ordered Cd₀.₈Hg₀.₂Te in R3m, sheared by +3% between the [112̄0] and [0001] axes by PET-MAD-S 1.6 (machine-learned potential) => energy relative to the unstrained cell 0.946 meV/atom, shear stress 0.303 GPa
layered LCO, [11̄00] axis strained uniaxially by +1.2% by r²SCAN+rVV10 => energy relative to the unstrained cell 1.282 meV/atom, uniaxial stress, positive in tension 4.326 GPa
ordered BaMg₀.₅Cd₀.₅ZnSe₃ in C2/m, +1.6% (010) biaxial strain, out-of-plane dimension fixed by PET-MAD-S 1.6 (machine-learned potential) => energy relative to the unstrained cell 3.345 meV/atom, mean in-plane stress, positive in tension 1.261 GPa
ε-Au₃In, +1.5% (001) biaxial strain, out-of-plane dimension fixed by PBEsol (remark: doubtful) => energy relative to the unstrained cell 7.553 meV/atom
yttrium gallium nitride YGaN₂ in P4̄m2, [100] axis strained uniaxially by +0.5% by PBEsol => energy relative to the unstrained cell 0.120 meV/atom, uniaxial stress, positive in tension 0.681 GPa
Ba3Hf2O7 in I4/mmm, -1.5% biaxial strain in the (100) plane by PBEsol => energy relative to the unstrained cell 6.817 meV/atom, mean in-plane stress, positive in tension -4.838 GPa
SrSnO3 in Cmcm, +1.6% uniaxial strain along [100] by PBEsol => energy relative to the unstrained cell 2.983 meV/atom, uniaxial stress, positive in tension 4.506 GPa
scheelite-type yttrium orthovanadate in I4₁/a, (100)-plane biaxial strain: -1% by rev-vdW-DF2 => energy relative to the unstrained cell 1.599 meV/atom, mean in-plane stress, positive in tension -2.184 GPa
ordered In₀.₂Al₀.₈N in R3̄m, (0001)-plane biaxial strain: -1.6% by PET-OMat-S+D3(BJ) (machine-learned potential) => energy relative to the unstrained cell 9.304 meV/atom, mean in-plane stress, positive in tension -10.46 GPa
layered lithium niobite, +2.4% (112̄0) biaxial strain, out-of-plane dimension fixed by PET-OMat-S (machine-learned potential) => energy relative to the unstrained cell 10.90 meV/atom, mean in-plane stress, positive in tension 7.169 GPa
InAl2N3 in P-3m1, -0.8% uniaxial strain along [11-20] by SG4 => energy relative to the unstrained cell 0.805 meV/atom, uniaxial stress, positive in tension -3.200 GPa
calcium magnesium selenide CaMg₃Se₄ in Cm, [010] axis strained uniaxially by -2.4% by r²SCAN => energy relative to the unstrained cell 2.090 meV/atom, uniaxial stress, positive in tension -1.002 GPa